Simulation summary

Task: estimate the LC-ωPBE result for an N dangling bond bonded to three Ga in the Al2SiO5/GaN(0001) interfacial region (1.1 Å into the GaN from interface 2, the N face, (000-1), of GaN against Al2SiO5, total charge 0, reaction: N• + H2 → N-H + H) (remark: one path at one site in one model; the released atom ends up bonded, not free; not checked against measurements).
Answer: ΔEFS vs. DB⁰ + H2(g) -0.26 eV and reaction energy at infinite separation of reactants and products -0.42 eV